Calculations on orthorhombic CaTi5O11 in Pnma with r2SCAN meta-GGA yield a bulk modulus of 178 GPa.
Calculations on the orthorhombic CaIr2B2(011) surface in Fddd with r2SCAN+rVV10 yield a surface energy of 2.20 J/m².
Calculations on orthorhombic SnIrBr5 in Pnma (without spin polarization) with r2SCAN meta-GGA yield a formation energy of -0.60 eV per atom.
With HSE06 hybrid DFT, we obtain for hexagonal LiBaAs in P-6m2 a theoretical band gap of 1.22 eV.
With r2SCAN meta-GGA, we obtain for Ta2Co3Ir3 in Im-3m a magnetic moment of 0.33 μB per atom.
Calculations on Ca6La5AuGa18O6S36 in P1 with HSE06 hybrid DFT yield a theoretical band gap of 1.85 eV.
Calculations on the rhombohedral ThB2C(0001) surface in R-3m with r2SCAN meta-GGA yield a surface energy of 2.01 J/m².
Calculations on monoclinic BeSi4O9 in C2 (carriers: electrons) with HSE06 hybrid DFT yield an electron mass in HSE06, in the lightest direction of 0.49 mₑ, an electron mass in HSE06, in the heaviest direction of 0.52 mₑ, an assured density-of-states mass of the electrons in HSE06 of 0.50 mₑ, a complexity factor of the electrons in HSE06 of 1, an assured complexity factor of the electrons in HSE06 of 1 and a least vertical distance from the electrons' band to the next, near its edge, in HSE06 of 0.84 eV.